First-principles data

GGA-PBEsol predicts that orthorhombic Al4PtPd11 (space group #38) has an average volume per atom of 14 A^3/atom.
r²SCAN gives monoclinic Mo4Ta2C3 (space group #12) a DOS near EF (about ±0.4 eV) of 0.424 states/eV per atom.
r²SCAN gives Ni_Co in rhombohedral CoScCa3O6 (space group #167) (1 in 4) (remark: doubtful: the run may have ended in a false, metastable or unconverged electronic or spin state) a total magnetization of the cell of 13 Bohr magnetons and a highest spin magnetic moment among all atomic sites of 2.981 Bohr magnetons.
HSE predicts that Xe_i^× in tetragonal ScCaSb (space group #129) (24-atom cell, from the pure elements) (remark: doubtful: it includes the strain energy of another functional's geometry) has a ΔEf of 5.5 eV.